Calculated properties

With GW (G₀W₀@PBEsol), we obtain for In4SiS4 in Cc (+1% uniaxial strain along [010]) a calculated band gap of 0.88 eV.